Calculated properties

Q: What does PBEsol (partly with r2SCAN force constants) + T-matrix give for Ni in an interstitial position in 4H-SiC (#186) (4H, defect charge +1, N_unpaired = 1) (remark: not checked against measurements; the defect's scattering is probably a little low; a charged defect's resonance can depend on the cell's size; leaves out scattering by the defect's spin or reorientation; rough, as its electronic state depends on the k-points; sensitive to a small gap between the defect's levels)?
A: The lowest resonant phonon-scattering frequency (sharp or broad, from the scattering phase shifts) is 4.0 THz.

Q: What does PBEsol (partly with r2SCAN force constants) + T-matrix give for C in an interstitial position in alpha-Al2O3 (q = +4) (remark: not checked against measurements; the defect's scattering is probably a little low; a charged defect's resonance can depend on the cell's size)?
A: The lowest resonant phonon-scattering frequency (sharp or broad, from the scattering phase shifts) is 7.2 THz.

Task: estimate the r2SCAN + T-matrix result for Hf on the Ga site in β-Ga2O3 (#12) (charge state +1, on the octahedral gallium site) (remark: not checked against measurements; the defect's scattering is probably a little low; a charged defect's resonance can depend on the cell's size).
Answer: lowest resonant phonon-scattering frequency (sharp or broad, from the scattering phase shifts) 2.4 THz

Task: estimate the PBEsol (partly with r2SCAN force constants) + T-matrix result for P on the O site in rutile SnO2 (#136) (relaxed off-site P, interstitial–vacancy-like configuration, defect charge +3) (remark: not checked against measurements; the defect's scattering is probably a little low; a charged defect's resonance can depend on the cell's size).
Answer: lowest resonant phonon-scattering frequency (sharp or broad, from the scattering phase shifts) 1.7 THz

Task: estimate the PBEsol (partly with r2SCAN force constants) + T-matrix result for substitutional Ru in cubic diamond (C) (zero net charge) (remark: not checked against measurements; from a small supercell, whose images affect the defect strongly).
Answer: lowest resonant phonon-scattering frequency (sharp or broad, from the scattering phase shifts) 6.1 THz

Q: What does r2SCAN + T-matrix give for Mo on the Ga site in GaN (net charge: +1, number of unpaired electrons: 2) (remark: not checked against measurements; the defect's scattering is probably a little low; a charged defect's resonance can depend on the cell's size; leaves out scattering by the defect's spin or reorientation)?
A: The lowest resonant phonon-scattering frequency (sharp or broad, from the scattering phase shifts) is 3.3 THz.

Q: What does HSE06 (partly with r2SCAN force constants) + T-matrix give for Au on the Si site in zinc-blende Ge0.5Si0.5 (ordered approximant, net defect charge +1 e) (remark: not checked against measurements; rough, as its electronic state depends on the k-points; the real, disordered material conducts heat much less well; rough, as an atom is too loosely held to be harmonic; the force constants are rough)?
A: The lowest resonant phonon-scattering frequency (sharp or broad, from the scattering phase shifts) is 0.79 THz.

Task: estimate the HSE06 (partly with r2SCAN force constants) + T-matrix result for interstitial Al in zinc-blende GaAs (F-43m) (charge +3) (remark: not checked against measurements; the defect's scattering is probably a little low; a charged defect's resonance can depend on the cell's size).
Answer: lowest resonant phonon-scattering frequency (sharp or broad, from the scattering phase shifts) 4.3 THz